r2SCAN+rVV10 run on Sc4PI5 (C2/m) finished: N(EF) with SOC = 0.33 per eV per atom
r2SCAN meta-GGA run on NiIr5S8 (F-43m) finished: N(EF) with SOC = 0.51 per eV per atom, binding energy per atom relative to free atoms (SOC included) = 4.69 eV/atom
r2SCAN meta-GGA run on AuRh2S4 (Fd-3m) finished: N(EF) with SOC = 0.76 per eV per atom
r2SCAN meta-GGA run on Cs2Mg5Pb3 (I4/mmm, no. 139) finished: N(EF) with SOC = 0.27 per eV per atom